Formula	Space group	Case	Functional	Remark	Result
monoclinic ZrO2	P2_1/c	pair made of a substitutional Si impurity at the Zr site and interstitial O, charge -1, spin 1/2, about C1 symmetry, nucleus: Zr with 7 O at 2.08 to 2.21 Å, 3.28 Å from the atom with the most spin	DD-PBE0 on HSE06 geometries	this charge is never the stable one	⁹¹Zr nuclear quadrupole coupling constant (NQCC) 32.8 MHz; net unpaired spin inside the atomic Voronoi polyhedron -0.001 electrons
HfZrO4	Pc	substitutional Ta impurity at the Hf site, polar orthorhombic phase, Hf and Zr in alternate (001) planes, charge 0, spin 1/2, about C1 symmetry, nucleus: Zr with 7 O at 2.04 to 2.26 Å, 3.92 Å from the atom with the most spin	DD-PBE0 on HSE06 geometries	not checked against measurements	⁹¹Zr nuclear quadrupole coupling constant (NQCC) 17.2 MHz